Crystal, Case, Theory, Remark, Result
"(Ga, H) co-doped rutile TiO2 (1 Ti-site Ga and 1 interstitial H in 16 f.u.)", "most stable ordering identified (P1), optimized at zero stress, undistorted rutile axes labeled so that a ≤ b", DFT-PBEsol, not checked against measurements; the rutile cell can't hold a distortion that may lower it, lattice constant a 4.565 Å; lattice constant b 4.637 Å; lattice constant c 2.944 Å; volume per formula unit 31.16 Å³; largest deviation of a cell angle from 90° 0.4 degrees
"AlN:Lu (8.33 cat%), layered hexagonal structure with the layers fixed flat", "zero pressure, one Al44Lu4N48 SQS", r²SCAN+rVV10, not checked against measurements, lattice constant a 3.341 Å; lattice constant c 4.212 Å